{"compound": "pyrite-type SnO2", "system": "Si substituting for O, 6.25% Si-doped", "method": "DFT-HSE06", "lattice parameter a [Å]": 5.222, "average distance from the dopant site to its 3 nearest neighbors [Å]": 2.175, "ΔV/V (per-atom volumes) [%]": 8.126}
{"compound": "Mg3Cd3S2Se4", "space_group": "P3m1", "system": "As substituting for S (next to 4 Mg), 1 in 8", "method": "DFT-r2SCAN", "lattice parameter a [Å]": 4.243, "cell length c [Å]": 20.46, "average distance from the dopant site to its 4 nearest neighbors [Å]": 2.624, "ΔV/V (per-atom volumes) [%]": 0.818}
{"compound": "hexagonal AlZnMg6", "space_group": "P-6m2, hexagonal", "method": "DFT-r2SCAN", "lattice parameter a [Å]": 6.162, "cell length c [Å]": 4.899}
{"compound": "tetragonal InCd2AgSe4", "space_group": "I-42m, tetragonal", "system": "Pb substituting for In, sublattice concentration 1/4", "method": "DFT-r2SCAN", "lattice parameter a [Å]": 6.159, "cell length c [Å]": 12.17, "average distance from the dopant site to its 4 nearest neighbors [Å]": 2.798, "ΔV/V (per-atom volumes) [%]": 1.369}